CoCp(CO)2 adsorbed on TiN(111), with a full layer of O in the places of the next N, associative (non-dissociative) adsorption at 1.08 nm⁻² | rev-vdW-DF2 (remark: not checked against measurements; an idealized termination) | adsorption energy (negative if bound) -0.53 eV
MeSH adsorbed on amorphous Si3N4 with 4.3 NH2 and 4.3 NH per nm², associative (non-dissociative) adsorption at 0.86 nm⁻² | RPBE-D3//r²SCAN+rVV10 (remark: not checked against measurements; one small patch, and a learned potential made the glass; the surface is metastable, as it has a lower form) | adsorption energy (negative if bound) -0.62 eV
AlMe2Cl adsorbed on α-cristobalite SiO2(101) with 4.9 Cl per nm², coverage 0.61 per nm², intact | ωB97M-V//r²SCAN+rVV10 (remark: not checked against measurements; counts from the monomer, though the vapour can be largely dimers; at best metastable, as a reacted form is lower in r2SCAN+rVV10) | adsorption energy (negative if bound) -0.54 eV
H2O2 adsorbed on Si(111), with one H on each top Si atom, coverage 0.87 per nm², intact | rev-vdW-DF2//r²SCAN+rVV10 (remark: not checked against measurements; at best metastable, as a reacted form is lower in r2SCAN+rVV10) | adsorption energy (negative if bound) -0.17 eV
Cr(CO)6 adsorbed on bare α-Al2O3(0001), coverage 0.73 per nm², intact | RPBE-D3//r²SCAN+rVV10 (remark: not checked against measurements) | adsorption energy (negative if bound) -0.80 eV
AlMe3 adsorbed on hydroxylated monoclinic HfO2(-111), with 2.3 terminal OH and 2.3 bridging OH per nm², associative (non-dissociative) adsorption at 0.76 nm⁻² | ωB97M-V//r²SCAN+rVV10 (remark: not checked against measurements; counts from the monomer, though the vapour can be largely dimers) | adsorption energy (negative if bound) -2.16 eV
AlCl₃ on pristine cubic (bixbyite) Y₂O₃(111), associative (non-dissociative) adsorption at 0.52 nm⁻² | RPBE-D3//r²SCAN+rVV10 (remark: not checked against measurements; counts from the monomer, though the vapour can be largely dimers; at best metastable, as a reacted form is lower in r2SCAN+rVV10) | adsorption energy (negative if bound) -3.59 eV
CO/Rh(211) with 5.6 CO nm⁻² preadsorbed, in-plane cell area 1.07 nm² | r²SCAN+rVV10//rev-vdW-DF2 (remark: the same calculation in rev-vdW-DF2 missed its lab check on clean surfaces; the slab's lower magnetic state isn't used) | adsorption energy (negative if bound) -2.10 eV | change in adsorption energy from the clean surface (positive if weaker) 0.27 eV
SiH₂I₂ adsorbed on the Mo(111) surface | optB88-vdW//rev-vdW-DF2 (remark: the same calculation in rev-vdW-DF2 missed its lab check; some starts fell apart, so it may be short-lived) | adsorption energy (negative if bound) -1.34 eV | formation energy (against HI(g), SiH4(g) and H2(g)) -2.70 eV
surface-bound Ir(C₂H₄)₂(acac) on Ir(211), acac: acetylacetonate | r²SCAN+rVV10//rev-vdW-DF2 (remark: the same calculation in rev-vdW-DF2 missed its lab check) | adsorption energy (negative if bound) -3.92 eV | formation energy (against Ir(s), CH4(g), H2O(g) and H2(g)) 7.71 eV
MoO₂Cl–MoSi₂(110) adsorption system (tetragonal substrate, molybdenum/silicon surface termination) | rev-vdW-DF2 (remark: this method missed its lab check) | adsorption energy (negative if bound) -4.47 eV | formation energy (against Mo(s), HCl(g), H2O(g) and H2(g)) -2.70 eV
HNMe2 adsorbed on a free monolayer of h-BN, associative (non-dissociative) adsorption at 0.74 nm⁻² | RPBE-D3//r²SCAN+rVV10 (remark: not checked against measurements) | adsorption energy (negative if bound) -0.28 eV